compound, case, method, remark, core-level shift (CLS) of Cl 2p3/2 with respect to Cl bound to Si in the free chlorotrimethylsilane molecule [eV], initial-state part of the Cl 2p3/2 shift (relative to Cl bonded to Si in gaseous SiMe3Cl) [eV], final-state (screening) part of the Cl 2p3/2 shift (relative to Cl bonded to Si in gaseous SiMe3Cl) [eV]
"bare diamond(100), with symmetric dimers (2×1)", "Cl atom (in C2H6ClSi; bonded to Si) of reacted SiMe3Cl (split into C2H6ClSi (on C) and CH3 (on C)), coverage 0.99 per nm²", r2SCAN ΔSCF on r2SCAN+rVV10 geometries, not checked against measurements; other products may be lower, -0.53, 1.07, -1.60